Computed values

According to DFT (r2SCAN), a regular Si-O bond near the interface of SiO2 on the polar faces of GaN (1.3 Å into the amorphous SiO2 from interface 1, the Ga face, (0001), of GaN against SiO2, total charge 0, reaction: among the atoms of Si-O + HCl, a step that breaks O-H and forms O-H) (remark: one path at one site in one model; a more direct path may be much lower; only H's modes are counted; not checked against measurements) has a forward-barrier shift from zero-point motion with hydrogen of -0.119 eV, a ZPE correction to the forward barrier (D) of -0.084 eV, a ΔZPE‡_rev (H) of -0.112 eV, a ZPE(transition state) − ZPE(final state) for deuterium of -0.079 eV, a ΔZPE of reaction for H of -0.007 eV and a zero-point energy contribution to ΔE of reaction, with deuterium of -0.005 eV.
At the hybrid DFT (HSE06) level, H_{P} in ordered In0.5Al0.5P in P-4m2 (chemical potentials referenced to the elemental phases) (remark: not checked against measurements) shows a defect formation enthalpy with the Fermi energy at midgap of 3.02 eV, a thermodynamically stable charge state at EF = E_VBM + Eg/2 of 0.00 e, a defect formation energy ΔHD,q (q = +2, EF = EV) of 1.47 eV, a defect formation energy ΔHD,q (q = 0, EF = EV) of 3.02 eV, a defect formation energy ΔHD,q (q = -1, EF = EV) of 4.74 eV and a defect formation energy ΔHD,q (q = -2, EF = EV) of 6.74 eV.
At the r2SCAN+rVV10//rev-vdW-DF2 level, the reaction 1/4 [Al(N(CH3)2)3]2(g) + Cu(P(CH3)3)Cp(g) → Cu(s) + 1/2 Al(N(CH3)2)2Cp(g) + 1/2 CpH(g) + P(CH3)3(g) + 1/2 CH3NCH2(g) (remark: this method missed its lab check, putting depositions too far uphill) shows a reaction energy (electronic) of 0.94 eV, a Gibbs free energy change at 200 °C for gaseous reactants and products each at 1 bar of -0.09 eV, a Gibbs free energy change at 300 °C for gaseous reactants and products each at 1 bar of -0.29 eV and a Gibbs free energy change at 400 °C for gaseous reactants and products each at 1 bar of -0.47 eV.
According to RPBE//rev-vdW-DF2, H2* → 2 H* on the (110) facet of Al3Ti, Al-terminated and precovered with 11.4 Cl per nm² (slab cell with a surface area of 1.4 nm²) (remark: the layer has a lower arrangement that the search missed; the barrier may be far too high, as the path may not begin at the reactant's lowest pose; the surface itself rearranges; may include a further rebuilding of the surface; a lower path may have been missed; DFT didn't follow the whole path) has a saddle-point energy with respect to the gaseous reactant of 1.05 eV.
At the r2SCAN molecular dynamics level, the recoil ejection of Br from the surface of reconstructed OH-terminated amorphous InGaZnO4 surface after OH-to-Br exchange at 0.9 nm⁻² (topmost Br, bonded to 1 surface In atom, initial velocity along the outward normal, 1.16 nm² supercell, T = 0 K) (remark: not checked against measurements; it probably comes clear as an ion, and the cost of making it neutral is counted; a learned potential made the glass) shows an estimated final outward KE of ejected Br following a recoil of 4.526 eV of 0.22 eV.
At the HISS level, H_i at the Si3N4/Al0.25Ga0.75N interface for both polarities of Al0.25Ga0.75N (within amorphous Si3N4, 5.7 Å from interface 2, where it meets the (000-1) nitrogen face of Al0.25Ga0.75N, attached to 1 N at charge +1 versus 1 Si at charge -1) (remark: one site in one model; a metastable level in HSE06; its rebonding leaves an atom further out short of a bond; the defect moves or rebonds away from this site; the H stays a proton, with its electrons on the stack's own atoms; its depth differs with its charge; the same calculation in HSE06 missed its lab check) shows an Et − Ev (0/-1), Al0.25Ga0.75N of 0.93 eV.
At the r2SCAN-D4//ωB97X-D3(BJ) level, the reactant complex (RC) of the protolysis SiH2FN(CH3)2(g) + HF(g) → SiHF2N(CH3)2(g) + H2(g) (singlet spin state) (remark: not checked against measurements) shows a H_rel (298 K, separated reactants as zero) of -36.0 kJ/mol.
At the r2SCAN with HSE06 band edges level, Mn on Zr's site in Pb2ZrTiO6 in R3m (with the pure elements as reservoirs) (remark: not checked against measurements) shows a defect formation enthalpy with the Fermi energy at midgap of 4.96 eV and a thermodynamically stable charge state at EF = E_VBM + Eg/2 of 0.00 e.
At the DD-r2SCAN level, the H_{i}-H_{i} complex in β-silicon nitride in P63/m (total magnetic moment 1 μB for q = -1 and 0 μB for q = -2, metastable configuration at q = -2) (remark: one charge is never the lowest (negative U); a lower electronic state was found; the pair isn't bound at some charges; such values missed their lab check) shows a PL band width W(0 K) for hole capture by the -2 state of 0.83 eV.
At the r2SCAN+rVV10 level, an isolated slab with 6 metal-atom layers built from bulk P21/c ZrO2 in the (-111) orientation (bare slab, 2 Y_Zr + 1 V_O per 44 Å² cell, Y in the 2nd cation layer) (remark: not checked against measurements; includes a move of the O vacancy to the surface) shows a layer-resolved mean bond-vector change on doping, cation layer 1 from the dopant side of 0.81 Å, a layer-resolved mean bond-vector change on doping, cation layer 2 from the dopant side of 0.47 Å, a layer-resolved mean bond-vector change on doping, cation layer 3 from the dopant side of 0.24 Å, a layer-resolved mean bond-vector change on doping, cation layer 4 from the dopant side of 0.13 Å, a layer-resolved mean bond-vector change on doping, cation layer 5 from the dopant side of 0.07 Å and a layer-resolved mean bond-vector change on doping, cation layer 6 from the dopant side of 0.05 Å.
According to DFT (r2SCAN), Mn in place of Co at the Σ9 (CSL) (221)[1-10] symmetric tilt GB of fluorite CoSi2 (Γ = 1/1.27 atoms/nm²) (remark: not checked against measurements; a lower, rearranged form isn't counted; the fracture surfaces are metastable) has a ΔW_sep per solute atom (Rice-Wang), as-cleaved solute site, negative for embrittlement of 0.12 eV, a solute-induced change in work of separation, without solute migration to a more stable surface site of 0.02 J/m^2 and a ΔE_seg,surf vs substitutional site in bulk CoSi2, as-cleaved solute position, negative if bound of -0.47 eV.
At the r2SCAN+rVV10 on rescaled r2SCAN geometries level, Ar_{i} in tantalum nitride in P-62m (p(Ar) = 1 bar, compound formation neglected) (remark: not checked against measurements; the small cell strains the interstitial, raising its energy) shows a log₁₀ solubility of Ar (Ar/host atomic ratio) at 100 °C of -185.7, a log₁₀ solubility of Ar (Ar/host atomic ratio) at 400 °C of -106.4 and a log₁₀ solubility of Ar (Ar/host atomic ratio) at 800 °C of -69.6.
At the r2SCAN on HSE06 geometries level, the O_{N}-Si_{B} complex in c-boron nitride (charge +1, spin 1/2, about Cs symmetry, nucleus: O with 2 B at 1.51 Å and 1 Si at 1.66 Å, part of the defect, 2.09 Å from the atom with the most spin) (remark: this charge is never the stable one; in a test radical the isotropic part was over 25% off the all-electron value) shows a ¹⁷O A_iso of -258 MHz and an anisotropic ¹⁷O hyperfine coupling constant b (A∥ = a + 2b) of -17.2 MHz.
At the DFT (r2SCAN) level, Sb_{Mg} in ordered Mg0.25Zn0.75Se in P-43m (ordered alloy) shows a local magnetic moment on the Sb atom in charge state 0, within its PAW sphere of 0.31 μB.
At the hybrid DFT (HSE06) level, Mn_{Hf} in monoclinic hafnium oxide (-2 charge state with 5 unpaired e⁻) shows an interatomic distance r(Mn–O) to the 7th closest O atom of 2.42 Å and a Mn–O stretching force constant for the 7th nearest O atom of -0.7 eV/Å².
At the ωB97X-D3(BJ) level, the gas-phase protolysis Ti(N(CH3)2)4 + (CH3)2NNH2 → Ti(CH3N(CH3)NH)(N(CH3)2)3 + HN(CH3)2 shows a r(Ti–N) for the bond formed in the first product of 1.92 Å, a Mayer bond order of the first product's new titanium–nitrogen bond of 1.02, a Ti Hirshfeld charge (first product) of 0.48 e, a length of the newly formed H–N bond in the second product of 1.01 Å and a second-product Mayer bond order for the newly created H–N bond of 0.98.
At the BEEF-vdW on rescaled rev-vdW-DF2 geometries level, outward diffusion of N at the Co/Si-terminated CoSi(100) surface (1.3 N atoms/nm², from its most stable site up to 2.15 Å deep to that on the surface) (remark: not checked against measurements) shows an energy barrier for the entire pathway, neglecting zero-point vibrational energy of 0.53 eV.
According to r2SCAN on r2SCAN+rVV10 geometries, 180° domain wall on (010) in ferroelectric orthorhombic Pca2_1 HfO2 with Si substituted for Hf at the wall (in-register polar layers, tetragonal pattern unchanged, biaxial strain +1% in the plane normal to the polar axis, defect charge 0, non-polar parent-cell position (0, 0, 0), 1 defect/53 Å² of wall) (remark: not checked against measurements; the wall slides freely from some places; the wall is held partway through a step, so it depends on the defects' spacing) has a defect–domain-wall binding energy (positive = attractive) of 0.880 eV.
At the TASK level, C_O with added H near the a-HfO2/a-InGaZnO4 interface (0.9 Å into the a-InGaZnO4 from interface 1) (remark: one site in one model; one charge is only metastable; includes a wider rearrangement of the stack; an unsure charge correction; the same calculation in HSE06 missed its lab check) shows an E(+3/+2) − EV, with EV of amorphous InGaZnO4 of 4.22 eV.
At the r2SCAN+rVV10 level, the reaction O-H* + Ta(NtBu)(NEt2)3 → O-Ta(NtBu)(NEt2)2* + HNEt2 (first ligand exchange) on hydroxylated α-Al2O3(0001), with 15.3 bridging OH per nm² (1.37 nm² cell) shows a Ta-O bond length of the newly formed bond in the product of 2.26 Å.
At the DFT (r2SCAN) level, a Zn atom (bonded to 4 O; 3.40 Å from the defect) at interstitial H (charge -1; as a hydroxyl; nearest metals Zn at 2.5 Å, Zn at 2.6 Å, In at 2.7 Å, In at 2.8 Å and In at 3.1 Å) in amorphous In-Ga-Zn oxide (In:Ga:Zn = 1:3:6) (remark: not checked against measurements; a learned potential made the glass; metals trap two of the electrons, and in HSE06 such forms are almost never as stable as charge +1; without the cell's charged background, about 0.2 eV higher per unit of positive charge; with the core hole its sign may differ) shows a Zn 1s BE shift (initial state only) vs. mean Zn BE of the defect-free film of -0.19 eV and a Zn 1s binding energy shift in the initial-state approximation, relative to the same atom without the defect of 0.07 eV.
According to HSE06 on r2SCAN geometries, an O atom (bonded to 3 Ga; to 2 Ga and 1 Zn without the defect; 2.64 Å from the defect) at an O vacancy holding one H (charge -1; as H on metal; the missing O was bonded to 3 Ga and 1 Zn; nearest metals Ga at 1.6 Å, Ga at 1.7 Å, Ga at 2.3 Å, Zn at 2.6 Å and Ga at 3.4 Å) in amorphous Ga-Zn oxide (Ga:Zn = 5:1) (remark: such values missed their lab check; a learned potential made the glass; metals trap two of the electrons) has an oxygen-17 quadrupolar coupling C_Q of 5.66 MHz.
According to rev-vdW-DF2, the surface reaction COOH_ads → COH_ads + O_ads on single-crystal Ir(100) has a length of the breaking O-C bond in the transition state of 1.90 Å, a ν_imag of the transition state (magnitude, slab frozen) of 451 1/cm, a Bader charge on the adsorbate in the transition state (net) of -0.71 e and a change in forward activation energy on including zero-point energy of -0.08 eV.
According to PBEsol ΔSCF on r2SCAN+rVV10 geometries, an N atom (bonded to 2 C and Hf, and to Ga of the surface; one of 2 alike) of intact adsorbed Hf(NMe2)4 on GaAs(110) (clean surface) (at a coverage of 0.74/nm²) (remark: its lab check passed, but had no case like this) has an EB(N 1s) (adsorbate-free surface E_vac = 0, calibrated to one experimental line) of 403.84 eV.